First-principles data

## LaCrIrO6 [P312]
r2SCAN results
net magnetization: 0.00 Bohr magnetons per atom

## BAsTe3 [Pc]
r2SCAN+rVV10 results
net magnetization: 0.00 Bohr magnetons per atom

## SrAuGe [Imm2]
PBE results
net magnetization: 0.00 Bohr magnetons per atom

## Na6Sn2Se7 [C2/c]
r2SCAN+rVV10 results
net magnetization: 0.00 Bohr magnetons per atom

## AgCoF8 [C2/m]
r2SCAN+U results
net magnetization: 0.20 Bohr magnetons per atom

## Na2BeSnS4 [I-4]
r2SCAN+rVV10 results
net magnetization: 0.00 Bohr magnetons per atom

## CrTiO3 [C2]
r2SCAN+U results
net magnetization: 0.00 Bohr magnetons per atom

## (SBrF2)(BF4) [Pnma]
r2SCAN+D4 results
net magnetization: 0.00 Bohr magnetons per atom

## AuPb3 [Pm-3m]
r2SCAN results
net magnetization: 0.00 Bohr magnetons per atom

## Ra2AcBiO6 [R3]
r2SCANh results
net magnetization: 0.00 Bohr magnetons per atom

## Al2SnTe4 [P4/n]
r2SCAN+rVV10 results
net magnetization: 0.00 Bohr magnetons per atom

## CuB5S4 [I-4]
PBE results
net magnetization: 0.00 Bohr magnetons per atom

## PbB2O3F2 [P31m]
HSE06 results
net magnetization: 0.00 Bohr magnetons per atom

## Li2FeO4 [Fddd]
r2SCAN+U results
net magnetization: 0.00 Bohr magnetons per atom

## α-tin selenide [Pnma]
vdW-DF-cx results
net magnetization: 0.00 Bohr magnetons per atom

## V2O3F2 [Cmmm]
r2SCAN+rVV10 results
net magnetization: 0.00 Bohr magnetons per atom